Simulation summary

| compound | space group | method | result |
|---|---|---|---|
| Cs6PbS4 | P6_3mc, No. 186 | r2SCAN+rVV10 | first-neighbor distance r(Pb–S) 2.74 Å; first-neighbor distance r(Cs–S) 3.41 Å |
| Ba6P2I3Cl | C2/m | r2SCAN+rVV10 | first-neighbor distance r(Ba–P) 3.15 Å; first-neighbor distance r(Ba–Cl) 3.26 Å; first-neighbor distance r(Ba–I) 3.51 Å |
| Tl3Cu3Ta2S8 | C2, No. 5 | r2SCAN+rVV10 | first-neighbor distance r(Ta–S) 2.27 Å; first-neighbor distance r(Cu–S) 2.31 Å; first-neighbor distance r(Tl–S) 3.07 Å |
| ScNb2C3 | Pnma, No. 62 | DFT (r2SCAN) | first-neighbor distance r(Nb–C) 2.21 Å; first-neighbor distance r(Sc–C) 2.26 Å |